CaMg2VF8 (Cmmm, #65)
functional: r²SCAN+U
vibrational contribution to the free energy at 50 K: 54 meV/atom
vibrational contribution to the free energy at 100 K: 53 meV/atom
vibrational contribution to the free energy at 200 K: 43 meV/atom
vibrational contribution to the free energy at 298 K: 24 meV/atom
vibrational contribution to the free energy at 600 K: -70 meV/atom
vibrational contribution to the free energy at 1000 K: -253 meV/atom